Computed values

[PBEsol] Cd3Ni (Pm-3m, no. 221), gold-for-cadmium substitution (AuCd), with 8.33% gold: lattice constant a = 4.080 angstrom, mean dopant–neighbour distance over the 12 closest atoms = 2.871 angstrom, relative change in volume per atom = -1.080 %
[HSE06] Y2Rh3PdIn2 (P3m1), neutral Pd interstitial, 32-atom cell, from the pure elements (remark: doubtful: it includes the strain energy of another functional's geometry): formation energy = -1.09 eV
[PET-OMat-S (machine-learned potential)] TaSi2C3 (Cmc21, no. 36): incompressibility = 205 GPa
[PBEsol] Ni9W4(10-11) slab (R-3m, no. 166), t_film = 11.8 Å: DOS near EF (about ±0.2 eV) = 1.143 states/eV per atom
[HSE06] Al2V5(100) slab (C2/m, no. 12), t_film = 4.6 Å: calculated bandgap energy = 0.00 eV
[r²SCAN+rVV10] FeYF6 (C2/m, no. 12), freestanding sheet, 1-layer: electron affinity (EA) = 5.97 eV
[HSE06] AlPd6Hf (P4/mmm, no. 123), scandium-for-hafnium substitution (ScHf), 1 of 4 replaced: energy of substitution = 0.28 eV
[rev-vdW-DF2] TaCl3Br (C2/m, no. 12): conduction-band effective mass = 1.89 m_0
[PBEsol] Ta2TiZrSi8 (Amm2, no. 38), neutral antisite zirconium on the tantalum sublattice (ZrTa), periodic cell with 36 atoms (remark: doubtful: it relaxed to a cell whose proportions differ from the given one's by over 8%): DOS near EF (about ±0.4 eV) = 0.398 states/eV per atom
[MS-PBEl] Ni2Co6Fe, (001) surface slab, ~10 Å thick, indexed on the ordered crystal's axes, outermost Co replaced by Pt: DOS near EF (about ±0.2 eV) = 0.854 states/eV per atom, spin polarization ratio near the Fermi energy = -49.75 %, maximum local spin moment = 2.888 μ_B
[OFR2] In4Sb4Se3S (Cm): conduction-band effective mass = 0.40 m_0
[HSE06] AlLuF6 (Fm-3m, no. 225): volume = 15.4 Å³/atom